DFT results

crystal, space group, method, result
tetragonal AcGaO, "I41/amd, No. 141", r2SCAN+rVV10, mass density 7.44 g/cm^3; energy relative to the most stable decomposition products 76 meV/atom; cohesion energy 5.49 eV/atom; density of states at the Fermi level 0.24 per eV per atom
monoclinic AgSbP2S6, "P21, No. 4", r²SCAN, magnetic moment 0.00 Bohr magnetons per atom
RbK3Te4, P-6m2, r²SCAN, average volume per atom 44.5 Å^3/atom
rhombohedral V2IrBe3, "R-3m, No. 166", r²SCAN, ρ(300 K) 39.3 uOhm cm